{"compound": "anatase TiO2 with 1 La for Ti and 1 interstitial Li in 16 formula units", "system": "lowest arrangement found, stress-free, space group P1", "method": "r²SCAN+rVV10", "remark": "not checked against measurements", "O character of the VBM": 0.96, "Ti contribution to the conduction band minimum": 0.97}
{"compound": "Ruddlesden-Popper-type Sr5Ti4O13 in which Ti is partly replaced by Al and Nb (1 and 1, respectively, per 2 formula units)", "system": "lowest arrangement found, stress-free, space group C2", "method": "r²SCAN+rVV10", "remark": "not checked against measurements", "O character of the VBM": 0.99, "Ti contribution to the conduction band minimum": 0.95}
{"compound": "8-formula-unit perovskite BaZrO3 cell containing 1 Bi and 1 Li in place of Ba atoms", "system": "lowest arrangement found, stress-free, space group P4mm", "method": "r²SCAN+rVV10", "remark": "not checked against measurements", "O character of the VBM": 0.99, "Zr contribution to the conduction band minimum": 0.86, "O contribution to the conduction band minimum": 0.08, "Ba contribution to the conduction band minimum": 0.05}
{"compound": "SrZrO3 (perovskite, 8 f.u. cell, 1 Sc in place of Zr, 1 F in place of O)", "system": "lowest arrangement found, stress-free, space group P1", "method": "r²SCAN+rVV10", "remark": "not checked against measurements", "O character of the VBM": 0.94, "Zr contribution to the conduction band minimum": 0.85, "Sr contribution to the conduction band minimum": 0.07, "O contribution to the conduction band minimum": 0.06}